{"formula": "Cr1 I3 K1", "sg": "Pnma", "xc": "DFT (r2SCAN)", "largest local moment [Bohr magnetons]": 3.76, "magnetic polarization J [T]": 0.26, "energy advantage of parallel spin alignment over the best alternative arrangement [meV per magnetic atom]": 12}
{"formula": "V2MoCl7", "sg": "Cc", "xc": "r²SCAN+U+rVV10", "largest local moment [Bohr magnetons]": 2.42, "magnetic polarization J [T]": 0.00, "energy advantage of parallel spin alignment over the best alternative arrangement [meV per magnetic atom]": -42}